Formula & System & Functional & Remark & Solution energy (taking up fluorite CeO2 and giving off monoclinic HfO2) [eV per Ce] & Doping-induced change in the vacuum level difference (dopant-side surface minus opposite surface) [eV] \\
\hline
unsupported 6-cation-layer HfO₂ (1̄11) slab cleaved from the monoclinic P21/c phase & bare, doped with 1 Ce for Hf per 44 Å² cell, dopants in the outermost cation layer & PBEsol on r²SCAN+rVV10 geometries & not checked against measurements & -0.174 & -0.48 \\